Calculated properties

| Formula | Space group | System | Theory | Tensile surface stress averaged over directions [N/m] |
|---|---|---|---|---|
| copper cobalt sulfide (CuCo2S4) | Fd-3m | (111)-oriented surface, top layer half a plane of Co, then Cu | r2SCAN | 0.0 |
| barium magnesium silicide BaMgSi | P4/nmm | (101)-oriented surface, top layer Ba, then Mg | r2SCAN | 1.1 |
| B20 RhSi | P213 | (210) surface, ending in Si over Si | r2SCAN | 1.9 |
| Au4Ga3 intermetallic | I4/mmm | (110)-oriented surface, top layer Au4Ga3, then Au4Ga3 | r2SCAN | 2.2 |
| As1 Ba1 F1 Zn1 | P4/nmm | (101)-oriented surface, top layer Ba, then ZnF | r2SCAN | 0.2 |
| NbCuGa2 | P4/mmm | (001) surface, ending in half a plane of Ga over NbCu | r2SCAN | 1.4 |
| vacancy-ordered double perovskite rubidium hexaiodoplatinate | - | (111)-oriented surface, top layer RbI3, then Pt | r2SCAN+rVV10 | 0.1 |
| S2 Sc3 Si1 | Immm | (103)-oriented surface, top layer S2 Sc3 Si1, then S2 Sc3 Si1 | r2SCAN | 1.6 |
| YbCuSi | P63/mmc | (10-10) surface, ending in half a plane of CuSi over half a plane of CuSi and 2 Yb | r2SCAN | 0.7 |
| manganese aluminum silicide MnAlSi | I4mm | (110)-oriented surface, top layer MnAlSi, then MnAlSi | r2SCAN | 2.5 |
| B9 N1 Zn1 | R-3m | (0001)-oriented surface, top layer Zn, then 3 B | r2SCAN | 0.6 |
| vanadium dioxide (VO2) | I4/m | (110)-oriented surface, top layer O, then V | r2SCAN+U | 1.4 |